Q: What does MACE-MPA-0 (machine-learned potential) give for Bi substituting for Si in LiGaSi2O6 (C2/c) (1 in 8)?
A: The energy of substitution is 6.86 eV.

Task: estimate the r2SCAN+SOC result for a Cs dopant on a Ba site (site 1 of 3) in barium gallium oxide Ba<sub>6</sub>Ga<sub>2</sub>O (P2<sub>1</sub>/c, #14) (1 out of 24) (remark: doubtful: it includes the strain energy of another functional's geometry).
Answer: energy of substitution 0.93 eV

Task: estimate the PBEsol result for a Co dopant on a Ni site in calcium nickel nitride CaNiN (P4<sub>2</sub>/mmc, #131) (1 out of 8).
Answer: energy of substitution 0.21 eV

Task: estimate the r2SCAN result for a Sn dopant on a Si site in scandium palladium silicide ScPdSi (Pnma, #62) (1 out of 8).
Answer: energy of substitution 0.70 eV

Q: What does HSE06 give for a Ge dopant on a Si site in cobalt zirconium silicide Co<sub>2</sub>ZrSi<sub>2</sub> (I4/mmm, #139) (1 out of 10) (remark: doubtful: it includes the strain energy of another functional's geometry)?
A: The energy of substitution is 0.85 eV.

Task: estimate the HSE06 result for a Li dopant on a Cu site (4-fold site) in yttrium copper gallium germanide Y<sub>2</sub>Cu<sub>3</sub>GaGe<sub>4</sub> (C222, #21) (1 out of 9).
Answer: energy of substitution -0.54 eV

Task: estimate the SevenNet-l3i5 (machine-learned potential) result for a Cu dopant on a Pt site in intermetallic PtPd<sub>3</sub> (P-6m2, #187) (1 out of 9).
Answer: energy of substitution -0.26 eV

Task: estimate the PBEsol result for a Sb dopant on a Sn site in lead tin sulfide PbSnS<sub>2</sub> (R-3m, #166) (1 out of 7) (remark: doubtful).
Answer: energy of substitution 1.02 eV

Q: What does LDA give for a Ta dopant on a Ti site in titanium platinum sulfide TiPtS<sub>4</sub> (P-3m1, #164) (1 out of 4) (remark: doubtful: it includes the strain energy of another functional's geometry)?
A: The energy of substitution is 0.73 eV.

Task: estimate the rev-vdW-DF2 result for a Ti dopant on a Zr site in calcium zirconium phosphide CaZrP<sub>2</sub> (R-3m, #166) (1 out of 7) (remark: doubtful: it includes the strain energy of another functional's geometry).
Answer: energy of substitution 0.98 eV

Task: estimate the r2SCAN result for a Mn dopant on a Ge site in thortveitite-type In<sub>2</sub>Ge<sub>2</sub>O<sub>7</sub> (C2/m, #12) (1 out of 6).
Answer: energy of substitution 0.68 eV

Q: What does r2SCAN give for Bi substituting for Se in a sheet of ScSbSeTe2 (1 in 4)?
A: The energy of substitution is 2.82 eV.

Task: estimate the HSE06 result for a Mo dopant on a Hf site (site 2 of 2) in hafnium zirconium tungsten carbide Hf<sub>2</sub>Zr<sub>2</sub>WC<sub>5</sub> (R3m, #160) (1 out of 6) (remark: doubtful: the cells may differ in a second way, such as a distortion that only some of them made, so their differences needn't come from the stated change).
Answer: energy of substitution 2.24 eV

Task: estimate the HSE06 result for S substituting for N in B5N4P (I-4) (1 in 16) (remark: doubtful: it includes the strain energy of another functional's geometry).
Answer: energy of substitution 5.37 eV

Task: estimate the r2SCAN result for Mg substituting for Li in LiZrPdAl (F-43m) (1 in 8).
Answer: energy of substitution 0.96 eV

Q: What does mBEEF give for Sb substituting for S (site 2 of 3) in Zr2S3Te (C2/m) (1 in 18) (remark: doubtful: it includes the strain energy of another functional's geometry)?
A: The energy of substitution is 3.03 eV.

Q: What does r2SCAN+rVV10 give for a Sc dopant on a Ca site in calcium tungsten oxide CaWO<sub>4</sub> (I4<sub>1</sub>/a, #88) (1 out of 8)?
A: The energy of substitution is 1.02 eV.

Q: What does PBEsol give for substitutional Zn on the Cu site in Ag2CuTaTe4 (silver copper tantalum telluride) (P-42m, #111) (1 in 4) (remark: doubtful)?
A: The energy of substitution is 0.82 eV.

Q: What does TM give for an Al dopant on a Ga site in vanadium nickel gallium carbide V<sub>4</sub>NiGaC<sub>2</sub> (P-6m2, #187) (1 out of 4) (remark: doubtful: it includes the strain energy of another functional's geometry)?
A: The energy of substitution is 0.16 eV.

Task: estimate the PBEsol result for a La dopant on an Y site in intermetallic YGa<sub>3</sub> (Pm-3m, #221) (1 out of 8).
Answer: energy of substitution 0.39 eV

Task: estimate the SevenNet-0+D3(BJ) (machine-learned potential) result for Al substituting for Si in Cd4SiSe6 (Cc) (1 in 4).
Answer: energy of substitution -0.24 eV

Task: estimate the MACE-MPA-0 (machine-learned potential) result for a Cl dopant on an O site in zirconium titanium palladium oxide ZrTi<sub>2</sub>PdO (I4/mcm, #140) (1 out of 6).
Answer: energy of substitution 5.34 eV

Task: estimate the PET-OMat-S (machine-learned potential) result for a Ge dopant on an As site (site 1 of 2) in Ga<sub>4</sub>PAs<sub>2</sub>Sb (Pm, #6) (1 out of 8).
Answer: energy of substitution 0.82 eV

Task: estimate the PBEsol result for a Cl dopant on a C site in manganese tin carbide Mn<sub>3</sub>SnC (Pm-3m, #221) (1 out of 7).
Answer: energy of substitution 3.21 eV